HSE06 gives cubic CsVP₂ [Fd-3m, no. 227] a bulk modulus of 50 GPa.
LDA gives MgGa2SnN4 [Pmm2] a bulk modulus of 161 GPa.
PET-OMat-S+D3(BJ) (machine-learned potential) predicts that CsAgCaTe2 [I-4m2] has a bulk modulus of 19 GPa.
PBEsol gives Mo6AgNi [Pm-3] a bulk modulus of 255 GPa.
PBEsol predicts that tetragonal TiMo₂Al₂ [P4/mbm, no. 127] has a bulk modulus of 177 GPa.
PET-OMAD-S (machine-learned potential) gives cubic Ag₃AsSe₄ [P-43m, no. 215] a bulk modulus of 55 GPa.
PBEsol gives trigonal Ge₄Te₇Se [P3m1, no. 156] a bulk modulus of 56 GPa.
PBEsol predicts that monoclinic Zr₃TiSi₄ [Cm, no. 8] (remark: doubtful: it relaxed to a cell whose proportions differ from the given one's by over 8%) has a bulk modulus of 151 GPa.
MACE-MPA-0 (machine-learned potential) gives tetragonal Y₂CuO₂ [I4/mmm, no. 139] a bulk modulus of 49 GPa.
PBEsol gives orthorhombic Zr₃Ga [Pmmn, no. 59] a bulk modulus of 106 GPa.
PBEsol predicts that rhombohedral Hf₃Nb₃Au₂ [R32, no. 155] has a bulk modulus of 171 GPa.
MACE-MPA-0+D3(BJ) (machine-learned potential) predicts that triclinic AgZn₂I₅ [P1, no. 1] has a bulk modulus of 12 GPa.
rVV10 predicts that AgBS2 [C2/c] has a bulk modulus of 35 GPa.
PBEsol gives cubic MgInGa₄Se₈ [F-43m, no. 216] a bulk modulus of 61 GPa.
PBEsol gives orthorhombic AgPSnS₄ [Imma, no. 74] a bulk modulus of 71 GPa.
PBEsol predicts that cubic Na₂HgTe [Fm-3m, no. 225] has a bulk modulus of 24 GPa.